- orthorhombic MgCd2Hg2Te5 (Imm2): PET-OMAD-S (machine-learned potential) mean lattice thermal conductivity at 300 K 0.851 W/(m K), mean lattice thermal conductivity at 300 K with a single isotope of each element 0.855 W/(m K)
- ScZnAlO4 (R3m), -2.4% uniaxial strain along [0001]: PET-OMat-S (machine-learned potential) mean lattice thermal conductivity at 300 K 10.64 W/(m K), lattice thermal conductivity across the c axis at 300 K 13.35 W/(m K), lattice thermal conductivity along the c axis at 300 K 5.237 W/(m K), mean lattice thermal conductivity at 300 K with a single isotope of each element 10.85 W/(m K)
- BeZn5Te6 (P3m1): PET-MAD-S 1.6 (machine-learned potential) mean lattice thermal conductivity at 300 K 20.15 W/(m K), lattice thermal conductivity across the c axis at 300 K 21.78 W/(m K), lattice thermal conductivity along the c axis at 300 K 16.90 W/(m K), mean lattice thermal conductivity at 300 K with a single isotope of each element 21.08 W/(m K)
- tetragonal InAl2P2As (I-4m2), uniaxial [110] strain of -2.4%: PET-OMAD-S (machine-learned potential) mean lattice thermal conductivity at 300 K 23.57 W/(m K), lattice thermal conductivity across the c axis at 300 K 27.02 W/(m K), mean lattice thermal conductivity at 300 K with a single isotope of each element 23.62 W/(m K)
- rhombohedral Na4HgP2 (R-3m): PET-OMAD-S (machine-learned potential) mean lattice thermal conductivity at 300 K 1.619 W/(m K), lattice thermal conductivity across the c axis at 300 K 1.724 W/(m K), lattice thermal conductivity along the c axis at 300 K 1.409 W/(m K), mean lattice thermal conductivity at 300 K with a single isotope of each element 1.621 W/(m K)
- trigonal Mg2ZnO3 (P3m1), under 3 GPa: DFT-r2SCAN mean lattice thermal conductivity at 300 K 34.25 W/(m K), lattice thermal conductivity across the c axis at 300 K 42.94 W/(m K), lattice thermal conductivity along the c axis at 300 K 16.88 W/(m K), mean lattice thermal conductivity at 300 K with a single isotope of each element 37.09 W/(m K)
- orthorhombic GaAl5Sb6 (C222): PET-MAD-S 1.6+D3(BJ) (machine-learned potential) mean lattice thermal conductivity at 300 K 30.83 W/(m K), mean lattice thermal conductivity at 300 K with a single isotope of each element 31.33 W/(m K)
- InAlN2 (R-3m), +3.6% biaxial strain in the (0001) plane: DFT-PBEsol (remark: doubtful) mean lattice thermal conductivity at 300 K 5.349 W/(m K), lattice thermal conductivity across the c axis at 300 K 4.766 W/(m K), lattice thermal conductivity along the c axis at 300 K 6.514 W/(m K), mean lattice thermal conductivity at 300 K with a single isotope of each element 5.351 W/(m K)